First-principles data

Compound	Space group	Method	Remark	Result
C2CuK2O6	Fdd2	r2SCAN+U	-	largest atomic moment 0.69 μB; magnetisation 0.08 T; lead of parallel spins over the best other order 1 meV per magnetic atom
Ca2Ni7	R-3m	DFT-r2SCAN	the magnetic order is undecided	largest atomic moment 0.61 μB; magnetisation 0.28 T; size of the spin polarisation at Fermi level 56 %; lead of parallel spins over the best other order 4 meV per magnetic atom
BaMn2O11Ru4	P63mc	DFT-r2SCAN	-	largest atomic moment 3.49 μB; magnetisation 0.11 T; lead of parallel spins over the best other order -57 meV per magnetic atom
IrMg3O6	R-3	DFT-r2SCAN	-	largest atomic moment 1.18 μB; magnetisation 0.00 T; lead of parallel spins over the best other order -60 meV per magnetic atom